At the GGA-PBE level, TaNbCN in R3m, no. 160 shows a density of states N(E) averaged over approximately EF ± 0.2 eV of 0.299 states/eV per atom and a ⟨vF⟩ of 7.917 10⁵ m/s.

At the r²SCAN level, Sr2FeVO6 in P4/mmm shows a density of states N(E) averaged over approximately EF ± 0.2 eV of 0.206 states/eV per atom, a DOS spin polarization near EF of -14.56 % and a largest atomic spin magnetic moment of 3.517 μB.

At the PBEsol+D3(BJ) level, CdPbS₂ in P4/mmm, no. 123 (at 4 gigapascals) shows a density of states N(E) averaged over approximately EF ± 0.2 eV of 0.146 states/eV per atom.

At the GGA-PBE level, BaFe₂HfO₆ in R32, no. 155 (remark: not the ground state) shows a density of states N(E) averaged over approximately EF ± 0.2 eV of 0.531 states/eV per atom, a DOS spin polarization near EF of -45.68 % and a largest atomic spin magnetic moment of 3.123 μB.